First-principles data

m-HfO2, Sn on the Hf site complexed with C on the O site, O site with Hf coordination number 3 and average bond distance 2.08 Å, supercell moment 0 μB for charge +2, 1 μB for charge +1, metastable atomic arrangement for charge +2
functional: HISS
remark: a lower electronic state was found; one charge is never the lowest (negative U); the host also self-traps holes; such values missed their lab check
vertical emission energy if radiative (hole capture at charge +1): 1.41 eV
vertical photoionization energy (hole release from charge +2): 4.21 eV